Calculations on a lone H atom on a substrate-free monolayer of hexagonal BN with one vacant N site (incident from the upper side and resting where it lands, relaxed defect with inequivalent faces) with r2SCAN+rVV10 yield a calculated zone-center energy gap in a periodic sheet of 71 atoms of 4.20 eV.
With HSE06-D3(BJ) on r2SCAN+rVV10 geometries, we obtain for a single Si atom on free-standing single-layer 1H-WS2 with a monovacancy in the upper S plane (landing site on approach from below) a calculated zone-center energy gap in a periodic sheet of 80 atoms of 1.04 eV.
Calculations on a single B atom on free-standing single-layer 1H-WS2 with a monovacancy in the upper S plane (from-above landing site) with r2SCAN+rVV10 yield a calculated zone-center energy gap in a periodic sheet of 80 atoms of 0.33 eV.